Within GGA-PBEsol, V2CGe MAX phase is found to have a formation energy of -0.6 eV atom⁻¹.
Within LAK, PbCdSn2Se4 (P2/m) is found to have a formation energy of -0.5 eV atom⁻¹.
Mo3TaTi2 (#65) was studied in OFR2, where its formation energy equals -0.1 eV atom⁻¹.
Within HSE, PtLa2Ge (#38) is found to have a formation energy of -1.1 eV atom⁻¹.
Within optB88-vdW, Rh4NiPtAl6 (I4/mmm) is found to have a formation energy of -0.9 eV atom⁻¹.
Within HSE, ZrHfSe2Te2 (#156) (remark: doubtful: it includes the strain energy of another functional's geometry) is found to have a formation energy of -1.3 eV atom⁻¹.
V2Hf3CN4 (#156) was studied in HSE (remark: doubtful), where its formation energy equals -1.0 eV atom⁻¹.
La2GaGe (Fm-3m) was studied in HSE, where its formation energy equals -0.6 eV atom⁻¹.
Within GAM, InYSe3 (#62) (remark: doubtful: it includes the strain energy of another functional's geometry) is found to have a formation energy of -0.7 eV atom⁻¹.
IrRhBaSi2 (#119) was studied in r²SCAN+rVV10+SOC, where its formation energy equals -0.9 eV atom⁻¹.
Al2Hg (#225) was studied in RPA@r²SCAN, where its formation energy equals 0.1 eV atom⁻¹.
Zn4CdTe5 (#156) was studied in PET-OMat-S (machine-learned potential), where its formation energy equals -0.5 eV atom⁻¹.
Within rev-vdW-DF2, Sn2VS2Se4 (#156) (remark: doubtful: it includes the strain energy of another functional's geometry) is found to have a formation energy of -0.5 eV atom⁻¹.
Sr2Ba4Te3S3 (#8) was studied in PBEsol+D3(BJ) (remark: doubtful: it includes the strain energy of another functional's geometry), where its formation energy equals -2.0 eV atom⁻¹.
Within WC, Mo2WTaAs4 (#38) (remark: doubtful: it includes the strain energy of another functional's geometry) is found to have a formation energy of -0.2 eV atom⁻¹.
Within PBEsol+D3(BJ), HgCaSrF6 (#44) (remark: doubtful: it includes the strain energy of another functional's geometry) is found to have a formation energy of -3.1 eV atom⁻¹.